Computed values

monoclinic Zn₃Fe₂SiS₈ (Pc, monoclinic), transition: Curie by r2SCAN linear response, Monte Carlo → linear-response Curie temperature TC 671 K